Simulation summary

Crystal; Method; Remark; Reaction energy relative to isolated adsorbed species, without coadsorbate interactions [eV]
W(OH)* + H* → W* + H2O* on W(110); optB88-vdW//rev-vdW-DF2; this method puts whole depositions too far uphill; 1.45
reaction IrO(MeCp)* → Ir(MeCp)* + O* on Ir(211); optB88-vdW//rev-vdW-DF2; this method puts whole depositions too far uphill; -0.96
loss of one F atom from adsorbed Al(CH3)3F to the Mo(321) surface, leaving Al(CH3)3* and F*; r2SCAN+rVV10//rev-vdW-DF2; "this method puts whole depositions too far uphill; a bond is so stretched that an adsorbate may be little more than its pieces"; -0.94
the reaction CH2NC(CH3)NC* + O* → CHNC(CH3)NC* + OH* on Rh(111); rev-vdW-DF2; not checked against measurements; -0.01